DFT results

A neutral Cu vacancy (site 1 of 4) in Cu8In3Sn in Cm (36-atom cell) was studied in BEEF-vdW, where its density of states within about 0.4 eV of the Fermi level equals 0.259 states/eV per atom.
Within PBEsol, Ag$_{2}$SbTe$_{2}$Se in Cmc2$_{1}$, orthorhombic is found to have a lattice constant a of 12.25 Å, a lattice constant b of 7.206 Å, a lattice constant c of 7.813 Å, a density of 6.469 g/cm³, a mean distance to the nearest neighbour of 2.620 Å and a shortest distance between two atoms of 2.564 Å.